With DFT-r2SCAN, we obtain for Cl substituting for S (site 1 of 2) in a sheet of TiS2I2 (1 in 12) a total magnetization of the cell of 1 Bohr magnetons and a maximum site-projected spin moment of 0.347 Bohr magnetons.

With DFT-r2SCAN, we obtain for C substituting for N (next to 1 Ge and 3 Sc) in Sc6ZnGeN8 in P-42m (1 in 16) a total magnetization of the cell of 1 Bohr magnetons and a maximum site-projected spin moment of 0.495 Bohr magnetons.

Calculations on a Si dopant on a Zn site in stannite-type ZnCu<sub>2</sub>GeS<sub>4</sub> (1 out of 4) with r2SCAN+rVV10 (remark: doubtful) yield a total magnetization of the cell of 0.380 Bohr magnetons and a maximum site-projected spin moment of 0.035 Bohr magnetons.

With vdW-DF-cx, we obtain for a neutral B vacancy in alpha-CaB<sub>2</sub>H<sub>8</sub> in Fddd (supercell of 44 atoms) a total magnetization of the cell of 1 Bohr magnetons and a maximum site-projected spin moment of 0.261 Bohr magnetons.